B3PW91 predicts that SnGeSi6 (space group R3m) (+1.2% biaxial strain in the (0001) plane) has a computed band gap of 1.07 eV.
HSEsol predicts that Ba2ZrHfO6 (space group Fm-3m) (on the lattice of Ba2ZrTiO6) has a computed band gap of 5.03 eV.
HSE06@PBE gives monoclinic Ga2GeO7Si (space group Cm, no. 8) a computed band gap of 4.60 eV.
r²SCAN gives cubic HfMg4O8Si (space group F-43m, no. 216) a computed band gap of 5.22 eV.
GGA-PBEsol predicts that a freestanding sheet of Mo4SSeTe6 (biaxially strained in plane by +3%) has a computed band gap of 0.00 eV.
PBEsol+U gives Cd2Zn3Se2Te3 (space group R3m) (on the lattice of Mg2Zn3Se2Te3) a computed band gap of 0.24 eV.
GGA-PBE predicts that monoclinic MoSi8W3 (space group C2/m, no. 12) (-1.5% [100] uniaxial strain) has a computed band gap of 0.00 eV.
r²SCAN+SOC predicts that Hf3Zr (space group Pmm2) (at 0.5 GPa) has a computed band gap of 0.00 eV.
r²SCAN gives trigonal CHf5N5V (space group P3m1, no. 156) (under 8 GPa pressure) a computed band gap of 0.00 eV.
rev-vdW-DF2 predicts that monoclinic Ge3Se4Sn (space group Pm, no. 6) (using the SnGe3S4 cell parameters) has a computed band gap of 0.00 eV.
mBJ gives ZrGeSiO6 (space group P2) a computed band gap of 6.50 eV.
PW91 gives TiSiC2 (space group R3m) a computed band gap of 1.28 eV.